DFT results

Task: estimate the r²SCAN result for Hf2Zn3Ga3 (Pmmm).
Answer: field gradient Vzz (Hf) 1.29 ×10²¹ V/m², field gradient's asymmetry (Hf) 0.86, quadrupole coupling size (Hf) 105 MHz and highest NQR line (Hf) 20.8 MHz

Q: What does r2SCAN+rVV10 give for barium tin bismuth phosphide (Ba₂SnBiP) (P2₁/m)?
A: The field gradient Vzz (P) is 6.49 ×10²¹ V/m² and the field gradient's asymmetry (P) is 0.01.

Q: What does r²SCAN give for the Ti-Nb-Sn compound Ti₂Nb₃Sn₂ (C2/m)?
A: The field gradient Vzz (Ti) is -1.51 ×10²¹ V/m², the field gradient's asymmetry (Ti) is 0.16, the quadrupole coupling size (Ti) is 9.04 MHz, the highest NQR line (Ti) is 1.93 MHz, the field gradient Vzz (Sn) is -5.28 ×10²¹ V/m² and the field gradient's asymmetry (Sn) is 0.43.

Q: What does r²SCAN give for the La-Rh-Cu-In compound La₃RhCu₂In₃ (P6̄2m)?
A: The field gradient Vzz (La) is 9.49 ×10²¹ V/m², the field gradient's asymmetry (La) is 0.19, the quadrupole coupling size (La) is 47.3 MHz, the highest NQR line (La) is 10.1 MHz, the field gradient Vzz (Rh) is -6.13 ×10²¹ V/m² and the field gradient's asymmetry (Rh) is 0.00.

Q: What does r2SCAN+rVV10 give for NiZr2Se6 (C2/m)?
A: The field gradient Vzz (Ni) is -6.59 ×10²¹ V/m², the field gradient's asymmetry (Ni) is 0.52, the quadrupole coupling size (Ni) is 25.8 MHz, the highest NQR line (Ni) is 13.5 MHz, the field gradient Vzz (Zr) is 3.74 ×10²¹ V/m² and the field gradient's asymmetry (Zr) is 0.41.

Task: estimate the r2SCAN+rVV10 result for potassium lithium gallium antimonide (K₂LiGaSb₂) (Ibam).
Answer: field gradient Vzz (K) -0.90 ×10²¹ V/m², field gradient's asymmetry (K) 0.40, quadrupole coupling size (K) 1.32 MHz, highest NQR line (K) 0.676 MHz, field gradient Vzz (Li) -0.073 ×10²¹ V/m² and field gradient's asymmetry (Li) 0.77

Q: What does r²SCAN give for the Zr-Pd-Cu compound ZrPdCu (I4mm)?
A: The field gradient Vzz (Zr) is 0.49 ×10²¹ V/m², the field gradient's asymmetry (Zr) is 0.00, the quadrupole coupling size (Zr) is 2.11 MHz, the highest NQR line (Zr) is 0.632 MHz, the field gradient Vzz (Pd) is -4.23 ×10²¹ V/m² and the field gradient's asymmetry (Pd) is 0.00.

Task: estimate the r²SCAN result for copper niobium oxide (CuNbO₃) (P2₁/c).
Answer: field gradient Vzz (Cu) 6.50 ×10²¹ V/m², field gradient's asymmetry (Cu) 0.13, quadrupole coupling size (Cu) 34.6 MHz, highest NQR line (Cu) 17.3 MHz, field gradient Vzz (Nb) 5.03 ×10²¹ V/m² and field gradient's asymmetry (Nb) 0.86